Simulation summary

Compound & Symmetry & Case & Functional & Remark & Result \\
\hline
In-Zn-O in the amorphous phase (In:Zn at. ratio 1:5) & - & In atom (bonded to 5 O at 2.08 to 2.25 Å), quenched structure 1, no defects & LAK on r2SCAN geometries & such values missed their lab check, which had only other elements; a learned potential made the glass & C_Q (e²qQ/h) of ¹¹⁵In -164 MHz \\
As on Ga's site with added H near the interface of Al2O3 on As-terminated In0.5Ga0.5As(001) & - & depth 8.3 Å in the In$_{0.5}$Ga$_{0.5}$As, upper As-terminated (001) face against Al$_2$O$_3$, interface 1 & HISS & one site in one model; the passivant doesn't stay bonded at the defect; not checked against measurements & binding energy with respect to atomic H (positive = exothermic binding), q = +1 → +1 2.18 eV; H binding energy E$_b$ (free-atom reference, E$_F$ at the In$_{0.5}$Ga$_{0.5}$As VBM, positive = bound) 1.80 eV; hydrogen binding energy referenced to the isolated atom (Fermi energy at the center of the In$_{0.5}$Ga$_{0.5}$As bandgap, positive if favorable) 2.18 eV; H binding energy E$_b$ (free-atom reference, positive if bound, E$_F$ at the In$_{0.5}$Ga$_{0.5}$As CBM) 1.99 eV \\
O substituting for one Ru atom in the top layer of the Al/Ru-terminated RuAl(110) surface & - & structural relaxation displaces oxygen from the site & r2SCAN+rVV10 on rescaled rev-vdW-DF2 geometries & the same calculation in rev-vdW-DF2 missed its lab check on pure metals; the slab may have a lower magnetic state; metastable, as the impurity lies lower away from the site & ΔE for host + H$_2$O(g) → host with O replacing one Ru + H$_2$(g) + Ru(s) -0.08 eV; energy of segregation from the corresponding site 4.2 Å deep to this site (negative if favorable) -2.72 eV \\
Hf(OiPr)4 adsorbed on amorphous SiO2 with 4.1 Si-CH3 per nm² & - & 0.34 intact molecules per nm² & RPBE-D3//r2SCAN+rVV10 & not checked against measurements; one small patch, and a learned potential made the glass; counts from the monomer, though the vapour can be largely dimers; at best metastable, as a reacted form is lower in r2SCAN+rVV10 & ΔE$_{ads}$ (negative means binding) -0.92 eV \\
gaseous TiClI & - & name: chloroiodotitanium & binary-encounter-Bethe (BEB) theory on Hartree-Fock orbitals with an ωB97M-V threshold & not checked against measurements; Hartree-Fock's electronic state may differ from DFT's; may be too high, from the shift of the highest orbital & 70 eV total electron ionisation (EI) cross-section 13.5 Å²; 100 eV total electron ionisation (EI) cross-section 12.4 Å²; 200 eV total electron ionisation (EI) cross-section 9.26 Å²; 500 eV total electron ionisation (EI) cross-section 5.22 Å²; 1000 eV total electron ionisation (EI) cross-section 3.11 Å² \\
otherwise hydrogen-terminated silicon (001)-(2×1) with one phosphorus atom in the nearest equivalent top site not bonded to the reaction site & - & reaction Si2H6(g) → SiH3* + SiH3* (dissociative adsorption) at the two atoms of one dimer (bare Si and bare Si), P left uncapped by H, simulation cell 2.36 nm² in area & HSE06-D3(BJ)//r2SCAN+rVV10 & r2SCAN+rVV10 missed its lab check on barriers & ΔE‡ (from the adsorbed state) 0.58 eV; apparent activation energy (TS relative to the separated reactants) -0.07 eV; reverse barrier 2.82 eV; overall kinetic barrier (largest cumulative energy climb between any state and a later one) 0.58 eV \\
antiparallel stack of one upper SnS$_2$ layer and one lower GaSe layer with the AbbA AcB stacking pattern & - & stacking listed bottom to top, anions in uppercase, layers strained to a common in-plane lattice constant & LDA & not checked against measurements & sliding energy relative to the AbbA BaC registry 68.04 meV per unit cell; vertical distance between the nearest atomic planes of adjacent layers 3.734 Å; dipole potential step (upper vacuum relative to lower vacuum) -26.4 mV \\
intermediate of the aqueous Si(CH$_2$SiH$_3$)(OH)$_2$-NHSiH$_3$ + HF$_2$⁻ reaction (Si–N cleavage, SiCN cluster model) & - & 3 further explicit waters, etchant at 1 mol/L, associative path; at this point: adduct & ωB97M-V/SMD//B3LYP-D4 & - & Wiberg bond order between the central Si and the leaving N 0.40; IAO charge on the central Si atom 1.80 e; IAO charge on the leaving N -0.95 e; bond order (Wiberg) of the new Si–F linkage 0.50 \\
φ-AgIn2 & I4/mcm & r2SCAN structure & GGA-PBEsol & - & Fermi velocity averaged over the Fermi surface 12.3 ×10⁵ m/s \\
N_O in a-InGaZnO$_4$ (cooling rate 3 K/ps) & - & O site, pre-defect bonds to In of 2.06/2.09/2.10 Å, E$_F$ = E$_C$, vs. ½N$_2$ and ½O$_2$ & HISS & a learned potential made the glass; not checked against measurements, and a related check on crystals missed; a single hole may be bound too weakly; one site in one model & E^f (q = 0) 4.73 eV \\
amorphous mixed oxide of indium, gallium and zinc in the atomic proportions 1:3:6 & - & O atom (bonded to 1 In, 1 Ga and 1 Zn; 2.18 Å from the defect) at interstitial H (charge +1; as a hydroxyl; nearest metals Zn at 2.5 Å, Zn at 2.5 Å, Zn at 2.5 Å, In at 2.6 Å and Zn at 3.1 Å) & HSE06 on r2SCAN geometries & such values missed their lab check; a learned potential made the glass & C_Q(¹⁷O) 5.73 MHz \\
clean stepped Si(001)-2×1 with rebonded SB steps & - & reaction SiHCl3(g) → SiCl3* + H* (dissociative adsorption) at two neighbouring rebonded atoms at a step's foot (bare Si and bare Si), 4.73 nm² simulation cell & r2SCAN+rVV10 & a structure isn't fully relaxed; the steps were kept buckled, though a level form with spins is lower in some methods & zero-point correction to E$_a$ from the adsorbed state -0.04 eV; zero-point energy correction to the transition-state energy relative to the separated reactants -0.04 eV; zero-point vibrational energy (ZPVE) correction to the reaction energy of the product relative to the separated reactants 0.03 eV \\